formula & space group & functional & result \\
\hline
ordered GeSe₀.₇₅S₀.₂₅ & P1̄ & r2SCAN+rVV10 shifted to the HSE06 gap & refractive index at long wavelengths 3.46; electronic permittivity 12.0; refractive index at 589 nm 4.41; birefringence at long wavelengths 0.078; birefringence at 589 nm 0.278; onset of direct absorption at 1 per μm 1.94 eV \\
pyrite-type platinum dibismuthide & Pa3̄ & r2SCAN+rVV10 & absorption of a small sphere in water (400 to 700 nm) 10 μm²/μm³; absorption of a small sphere in water (700 to 1350 nm) 3.0 μm²/μm³ \\
NiAgZn₂ & P4/mmm & r2SCAN & interband ε2 (3 eV) 14; interband ε2 (5 eV) 6.4 \\
HfNb₃C₄ & Pm3̄m & r2SCAN & shear modulus 211 GPa; Young's modulus 512 GPa; Poisson ratio 0.21; density 9.10 g/cm³; hydrostatic bulk modulus 295 GPa; universal anisotropy index 0.14 \\